Computed values

compound	space group	theory	remark	result
Fe3Mn4S7	Pmmn	DFT-PBEsol	the magnetic order is undecided	total magnetic moment per atom 0.00 μB/atom
rhombohedral aluminium fluoride	-	DFT (r2SCAN)	-	total magnetic moment per atom 0.00 μB/atom
Zr6Si	P21/m	DFT (r2SCAN)	-	calculated band-gap energy 0.00 eV
CdCo2NbP3	Pmm2	r2SCAN+rVV10	-	calculated band-gap energy 0.00 eV